DFT results

1. KYO2 (R-3m), on the lattice of KLaO2: PET-OMAD-S (machine-learned potential) elastic constant C44 18.88 GPa, Poisson's ratio (Hill average) 0.191, longitudinal speed of sound in a polycrystal 5.004 km/s, transverse speed of sound in a polycrystal 3.092 km/s, elastic Debye temperature 387.6 K
2. Nb<sub>2</sub>TaZrN<sub>4</sub> (P4mm): PET-OMat-S (machine-learned potential) elastic constant C44 50.99 GPa, Poisson's ratio (Hill average) 0.336, longitudinal speed of sound in a polycrystal 6.651 km/s, transverse speed of sound in a polycrystal 3.308 km/s, elastic Debye temperature 493.3 K
3. TiTaVC2 (R3m): PET-OMat-S (machine-learned potential) (remark: doubtful: the cell is unstable against strain in DFT) elastic constant C44 76.32 GPa, Poisson's ratio (Hill average) 0.272, longitudinal speed of sound in a polycrystal 6.324 km/s, transverse speed of sound in a polycrystal 3.539 km/s, elastic Debye temperature 515.9 K
4. InGaN2 (P-4m2): PET-OMAD-S (machine-learned potential) elastic constant C44 95.09 GPa, Poisson's ratio (Hill average) 0.300, Vickers hardness (empirical estimate) 10.60 GPa, longitudinal speed of sound in a polycrystal 6.097 km/s, transverse speed of sound in a polycrystal 3.259 km/s, elastic Debye temperature 456.9 K